At the AM05 level, the tetragonal TiPd₃Zn₂ (101) surface in P4/mmm (d_slab = 11.0 Å) shows a work function of 3.94 eV. At the HSE12 level, a two-dimensional crystal of triclinic YAsS₄ in P1̄ (2-layer-thick film) shows an ionization potential of 7.49 eV. At the HSE06 hybrid DFT level, BaAg2HfSe4 in I222 shows a volume of 28.7 Å³ per atom. According to HSE06+D3(BJ), a two-dimensional crystal of hexagonal W₂N₃ (3-layer-thick film) has a theoretical band gap of 0.00 eV. At the HSE06 hybrid DFT level, a neutral potassium-on-cesium antisite in monoclinic CsKO in C2/m (supercell size: 36 atoms) shows a theoretical widest gap near the Fermi level of 1.627 eV and a theoretical gap between filled and empty levels of 1.627 eV. According to HSE06 hybrid DFT, hafnium incorporated on the calcium sublattice in tetragonal Ca₂Pt₇GaSi₃ in I4̄m2 (1 of 4 replaced) has a density of states within about 0.4 eV of the Fermi level of 0.232 states/eV per atom. At the RS-DDH level, monoclinic Cd₃PI₃ in Pm shows a theoretical widest gap near the Fermi level of 2.548 eV and a theoretical gap between filled and empty levels of 2.548 eV. At the r2SCAN meta-GGA level, a neutral hydrogen interstitial defect in monoclinic YC in C2/m (supercell size: 24 atoms) shows a density of states within about 0.4 eV of the Fermi level of 0.452 states/eV per atom.